wurtzite AlN (biaxially strained by -2.4% in the (0001) plane) was studied in DFT (LDA), where its frequency of the lowest Γ-point optical mode (negative values denote imaginary frequencies) equals 227.0 cm⁻¹.